Simulation summary

DD-r2SCAN predicts that a defect pair of Ca replacing Ga and Mn replacing Ga in wurtzite gallium nitride [No. 186] (net spin 4 μB at charge -1 and 5 μB at charge -2) (remark: the pair isn't bound at some charges; such barriers missed their lab check, and real ones can be far lower) has a classical capture barrier from the configuration-coordinate curves (electron capture at charge -1) of 0.04 eV, a Marcus capture barrier (electron capture at charge -1) of 0.05 eV and a Marcus capture barrier (hole capture at charge -2) of 1.19 eV.
rev-vdW-DF2 predicts that a single substitutional Nb impurity in the surface plane of Ti(0001) (remark: this method missed its lab check on pure metals; magnetic, but relaxed without spin) has a substitution energy (Nb taken from solid Nb, Ti returned to solid Ti) of 0.38 eV.
optB88-vdW//rev-vdW-DF2 gives C2H6* dissociating to C2H5* + H* on Al/Cu-terminated θ-CuAl2(101) (remark: not checked against measurements) a reaction energy (each species adsorbed separately) of 0.21 eV.
DFT-HSE06 predicts that Mg on Zr's site next to Nb on Zr's site in monoclinic ZrO2 [P21/c] (charge -2, spin 1/2, about C1 symmetry, nucleus: Zr with 7 O at 2.06 to 2.28 Å, 3.44 Å from the atom with the most spin) (remark: hardly checked against measurements for such a metal; the isotropic part is numerically unsure by about 3 MHz; the isotropic part lacks core polarization) has an isotropic ⁹¹Zr hyperfine coupling a of -11.0 MHz.
HSE06-D3(BJ)//r2SCAN+rVV10 predicts that the etch step (*O)SiF3 + HF(g) → *OH + SiF4(g) (HF breaking the last Si-O back bond; once the site has reacted with 2 HF) on amorphous SiO2 with a surface F coverage of 4.1 nm⁻² (at the Si that starts bonded to F at 1.56, F at 1.57, F at 1.57 and O at 1.60 Å, whose 1.60 Å bond breaks, 1.45 nm² cell) (remark: one edge is a state of the slab's back; one patch of a glass that a learned potential made; one site of one small amorphous model; the surface is metastable, as it has a lower form) has a lowest unoccupied level of the slab (after the step, with any gaseous product gone, relative to vacuum) of -1.82 eV.
r2SCAN+rVV10 gives the band of the bend of IrH bonded to 9 Ir (the lower in wavenumber of 2 such; one mode per cell) at the reacting site before the step Me* + H* → CH4 (earlier: CH4 dissociates at a bond to H) on pristine Ir(111) (1.0 nm² cell) (remark: such values missed their lab check in r2SCAN+rVV10) a harmonic wavenumber of 393 cm-1 and a harmonic wavenumber with D in place of H of 279 cm-1.
DD-RSH-CAM gives Bi on Si's site in HfSiO4 [I41/amd] (remark: a further charge may be stable; this method missed its lab check) a highest stable charge of 1 e.
RPBE ΔSCF on r2SCAN+rVV10 geometries predicts that an O atom (in C11H10Co2O5; bonded to C, and to Co of the surface; one of 3 alike) of the adsorbed product of the step CCTBA → CO* + C11H10Co2O5* (CCTBA dissociates at its Co-C bond) on bare Co(0001) surface (coverage 1.19 per nm²) (remark: its lab check passed, but had no case like this; the product may have lower forms) has a core-level O 1s binding energy (from the Fermi level, calibrated to one measured line) of 531.03 eV.
DFT (LDA) predicts that manganese replacing aluminum at a Σ5 (210)[001] symmetrical tilt boundary in CsCl-structured NiAl (1.36 solute atoms per nm²) has a magnetic moment of the Mn solute of 3.21 μB.
harmonic transition-state theory on RPBE//rev-vdW-DF2 gives the reaction Ru(cymene)(chd)* → Ru(cyclo[C(CH(CH2)(CH3))CHCHC(CH3)CHCH])(chd)* + H* on Ru(10-15) precovered with 5.9 O per nm² (1.69 nm² cell, chd: 1,3-cyclohexadiene, cymene: p-cymene) (remark: the layer rearranges into a higher form than its reference, and a lower one may exist; an adsorbate's ring lies on the surface, and has nearly left its metal; an adsorbed state may be short-lived; it may split as it lands; the search may have missed a lower arrangement of the layer; may be too fast, as any rise to the separated fragments isn't counted; the reactant is unbound in this method, so this means little) a log10 of the forward rate constant in s⁻¹ (200 °C) of 5.3, a log10 of the forward rate constant in s⁻¹ (300 °C) of 6.5 and a log10 of the forward rate constant in s⁻¹ (400 °C) of 7.4.
LDA on r2SCAN+rVV10 geometries predicts that a slab model of the tetragonal ZrO2 (101) surface (P42/nmc, free-standing, 6 cation layers) (indexed on a 3.6 × 3.6 × 5.2 Å cell, bare, doped with 1 Ca for Zr and 1 O vacancy per 45 Å² cell, dopants in the middle layers) (remark: not checked against measurements; the doped film is only metastable; includes a rearrangement of a face) has a solution energy (taking up rock-salt CaO and giving off monoclinic ZrO2) of 0.258 eV per Ca and a magnitude of the change on doping in the vacuum-level step of 0.26 eV.
DFT-r2SCAN predicts that He at an interstitial site in bcc tantalum (in the lowest form on its migration path) (remark: the same calculation in PBEsol missed its lab check) has a relaxation volume of 5.8 Å³.
PBEsol on r2SCAN geometries predicts that Zn replacing N in V2N (divanadium nitride) [No. 162] (the lowest of the inequivalent sites) (remark: not checked against measurements) has a solution energy (against bulk Zn and N2) of 7.42 eV.
DFT-r2SCAN gives Pt replacing Si in zincblende SiGe (an ordered alloy, charge -2) (remark: such values missed their lab check; metastable, as the same atoms form a lower defect; the ground state's spin is unsure; one k-point can split like atoms by about 0.3 eV) an initial-state Ge 2p binding-energy shift from the perfect crystal (one atom 2.4 Å from the defect's centre, the 3rd highest in value of 3 sorts there) of -1.17 eV, an initial-state Ge 2p binding-energy shift from the perfect crystal (mean over 2 atoms 2.4 Å from the defect's centre, the 2nd highest in value of 3 sorts there) of -1.06 eV and an initial-state Ge 2p binding-energy shift from the perfect crystal (one atom 2.4 Å from the defect's centre, the highest in value of 3 sorts there) of -0.81 eV.
DFT-r2SCAN predicts that an O atom (bonded to 1 In, 1 Ga and 1 Zn; 2.96 Å from the defect) at an O vacancy (charge +2; the missing O was bonded to 1 Ga and 3 Zn; nearest metals Zn at 2.0 Å, Zn at 2.5 Å, Zn at 2.8 Å, Zn at 2.8 Å and Ga at 3.0 Å) in non-crystalline In–Ga–Zn oxide with [In]:[Ga]:[Zn] = 1:3:6 (remark: such values missed their lab check; a learned potential made the glass; includes a lasting rearrangement of the glass) has a quadrupole coupling C_Q of ¹⁷O of 4.33 MHz and a field-gradient asymmetry η of 0.65.
LDA on r2SCAN+rVV10 geometries predicts that a shorted capacitor of polar (Pca21) Hf0.5Zr0.5O2 (001) between Mo(110) electrodes (8 cation planes thick, ordered alloy, bcc Mo strained to fit the film, abrupt single-domain model, polarization counted from cubic fluorite, with Zr in place of all the outermost cations at its top interface, polarized toward the top interface) (remark: the same calculation in HSE06 missed its lab check) has an electron barrier (interface that the polarization points away from) of 1.35 eV, an electron barrier (interface that the polarization points toward) of 1.85 eV, a hole barrier (interface that the polarization points away from) of 2.65 eV and a hole barrier (interface that the polarization points toward) of 2.15 eV.
ωB97X-D3(BJ) predicts that the gas-phase ligand exchange CuCl + Si(CH3)3(N(CH3)2) → Cu(N(CH3)2) + SiCl(CH3)3 has a Cu-N distance (new bond in the first product) of 1.83 Å, a Cu-N Mayer bond order (new bond in the first product) of 0.94, a Hirshfeld charge on the Cu in the first product of 0.36 e, a Si-Cl distance (new bond in the second product) of 2.08 Å, a Si-Cl Mayer bond order (new bond in the second product) of 1.09 and a Hirshfeld charge on the Si in the second product of 0.39 e.
HSE06 on r2SCAN geometries gives an O atom (bonded to 1 In, 1 Ga and 1 Zn; to 2 In, 1 Ga and 1 Zn without the defect; 2.79 Å from the defect) at an O vacancy holding one H (charge +1; as H on metal; the missing O was bonded to 2 In and 1 Zn; nearest metals In at 2.1 Å, Zn at 2.5 Å, Zn at 2.6 Å, In at 2.7 Å and Zn at 3.2 Å) in non-crystalline In–Ga–Zn oxide with [In]:[Ga]:[Zn] = 2:1:2 (remark: such values missed their lab check; a learned potential made the glass) a quadrupole coupling C_Q of ¹⁷O of 5.00 MHz.
r2SCAN+rVV10 gives a loss peak (mostly the N-H stretch of weakly hydrogen-bonded NH bonded to two Si) in the infrared difference spectrum (after less before, reacting groups only, field normal to the surface, 20 cm-1 line width) of the step N-H* + B2H6 → N-B2H5* + H2 on β-Si3N4(0001) (NH2: 6.0 nm⁻², NH: 6.0 nm⁻²) (1.5 nm² cell) (remark: such values missed their lab check in r2SCAN+rVV10; the product may have lower forms) a harmonic wavenumber of 3395 cm-1.
r2SCAN+rVV10 predicts that EtOH adsorbed on hydroxylated α-Al2O3(1-102), with 4.1 terminal OH and 4.1 bridging OH per nm² (coverage 0.82 per nm², intact) has a net Bader charge on the adsorbate of -0.05 e and a vacuum level shift on adsorption of -0.38 eV.
HSE06 on r2SCAN geometries gives an In atom (bonded to 6 O and 1 H; to 6 O without the defect; 1.94 Å from the defect) at interstitial H (charge -1; as H on metal; nearest metals In at 1.9 Å, In at 1.9 Å, Ga at 2.6 Å, In at 3.2 Å and Ga at 3.3 Å) in amorphous In-Ga oxide (In:Ga = 2:1) (remark: such values missed their lab check, which had only other elements; a learned potential made the glass; usually not the lowest form at this charge; includes a lasting rearrangement of the glass) a quadrupole coupling C_Q of ¹¹⁵In of -130 MHz.
r2SCAN+rVV10 on r2SCAN geometries gives an extra Ir atom in OSG (SiCOH) with a methyl group on every Si (charge +1, mean over cells) (remark: not checked against measurements; the glass is a bond-switching model; a saddle is unconfirmed; a lower path may be missing) a barrier to migrate 10 Å from its lowest site of 2.64 eV.
r2SCAN+rVV10 predicts that the reaction TiCl4 → TiCl3* + Cl* (dissociative adsorption) on bare monoclinic HfO2(-111) (1.31 nm² cell) has a highest occupied level of the slab (before the step, relative to vacuum) of -6.86 eV, a lowest unoccupied level of the slab (before the step, relative to vacuum) of -2.34 eV and a change in the cell's outward dipole (at the transition state, from the surface before the step) of -0.53 e Å.
DFT-HSE06 predicts that S on N's site next to Ti on Al's site in wurtzite AlN [P63mc] (in its lowest form at each charge) (remark: not checked against measurements) has a lowest principal value of the elastic dipole (positive if it expands the crystal) (charge 0) of 19.0 eV, a middle principal value of the elastic dipole (positive if it expands the crystal) (charge 0) of 24.9 eV and a highest principal value of the elastic dipole (positive if it expands the crystal) (charge 0) of 24.9 eV.
HISS predicts that O_i near the a-HfO2/a-InGaZnO4 interface (0.7 Å into the amorphous InGaZnO4 from interface 2, bonded to 1 Hf + 1 In + 1 O at charge +1, bonded to 2 Hf + 1 In at charge -2) (remark: one site in one model; the defect moves or rebonds away from this site; the same calculation in HSE06 missed its lab check) has an effective correlation energy U (charge -1) of -1.02 eV.
DFT-r2SCAN predicts that a Ga atom (bonded to 4 O; 3.38 Å from the defect) at an O vacancy holding one H (charge +1; as H on metal; the missing O was bonded to 1 In, 1 Ga and 1 Zn; nearest metals Ga at 1.9 Å, Zn at 1.9 Å, In at 2.2 Å, Ga at 3.5 Å and Ga at 3.5 Å) in InGaZnO4 (amorphous, quench rate = 3 K/ps) (remark: not checked against measurements; a learned potential made the glass; without the cell's charged background, about 0.2 eV higher per unit of positive charge; with the core hole its sign may differ) has an initial-state Ga 1s binding-energy shift (relative to its element's mean in the defect-free film) of 0.03 eV and an initial-state Ga 1s binding-energy shift (relative to the same atom without the defect) of 0.07 eV.
DFT-r2SCAN gives Pd replacing Al in Al3InP4 [No. 215] (an ordered alloy) (remark: this charge state isn't settled) a Bader charge of the Pd atom (defect charge -1) of 0.00 e.
r2SCAN+rVV10//rev-vdW-DF2 predicts that the reaction SiH2I2* → SiH2I* + I* on Si-terminated C54-TiSi2(111) precovered with 15.4 F per nm² (1.36 nm² cell) (remark: the same calculation in rev-vdW-DF2 missed its lab check on clean surfaces' barriers; the layer has a lower arrangement that the search missed; the surface itself rearranges; counts from the reactant's rearranged layer; the top may be too high, as its layer is in a higher form than the reactant's; may include a further rebuilding of the surface) has an energy of the transition state relative to the gas-phase reactant of 2.23 eV.
harmonic transition-state theory on RPBE//rev-vdW-DF2 predicts that the reaction Ti(N(CH3)2)2Cl2* → Ti(N(CH3)2)2Cl* + Cl* on Al-terminated Al3Ti(110) precovered with 17.1 Al per nm² (1.4 nm² cell) (remark: may be too fast, as any rise to the separated fragments isn't counted) has a log10 of the reaction probability per collision from the gas (300 °C) of -12.8.
LAK with a full core hole on r2SCAN geometries predicts that an O atom (neighbours Ga at 1.82 Å (which has 4 O), Ga at 1.83 Å (4 O), Zn at 1.96 Å (4 O)) in amorphous Ga-Zn oxide (Ga:Zn = 1:1) (defect-free, quenched sample 3, 1 eV broadening, energy scale calibrated to ZnO's measured peak) (remark: such values missed their lab check; a learned potential made the glass) has an onset of the O K-edge absorption (where the cross-section reaches 0.25 Mb) of 532.81 eV, a centroid of the O K-edge absorption (over 528 to 548 eV) of 538.62 eV, a peak energy of the O K-edge absorption (1st of 2 peaks) of 536.3 eV and a peak energy of the O K-edge absorption (2nd of 2 peaks) of 538.4 eV.
HSE06 on r2SCAN geometries gives an H atom (neighbours Ga at 1.62 Å (which has 5 O), In at 2.07 Å (5 O); nearest O at 2.32 and 2.38 Å) at interstitial H (charge -1; as H on metal; nearest metals Ga at 1.6 Å, In at 2.1 Å, Ga at 2.8 Å, Ga at 2.8 Å and Ga at 2.8 Å) in amorphous In-Ga oxide (In:Ga = 1:2) (remark: such values missed their lab check, which had only other elements; a learned potential made the glass; usually not the lowest form at this charge) a quadrupole coupling C_Q of ²H of 0.053 MHz and a field-gradient asymmetry η of 0.49.
DD-PBE0 on r2SCAN geometries gives rhodium interstitial in amorphous Si2N2O (mean over cells' lowest sites) (remark: not checked against measurements; a learned potential made the glass; the guest binds to a flaw of the glass in some cells; inside a band) a transition level above valence band (+3/+2) of -0.14 eV.